Computed values

Crystal; Symmetry; Method; Remark; Energy of mixing from W2Mo2Co and W2Mo2Ni in the Cm structure [meV/atom]
triclinic W4Mo4CoNi; P1, No. 1; BEEF-vdW; doubtful: it includes the strain energy of another functional's geometry; -1.536